crystal & space group & system & theory & A_iso(¹³C) [MHz] & dipolar part of the ¹³C hyperfine interaction, (A∥ − A_iso)/2 [MHz] & net spin within the atom's Voronoi cell [electrons] \\
\hline
4H-SiC & P63mc & Be on Si's site, 4H polytype, charge 0, spin 1, on the hexagonal site of Si, about Cs symmetry, nucleus: C with 4 Si at 1.88 to 1.90 Å, 3.01 Å from the atom with the most spin, mean of 2 alike & PBEsol on HSE06 geometries & 3.34 & 2.26 & 0.048 \\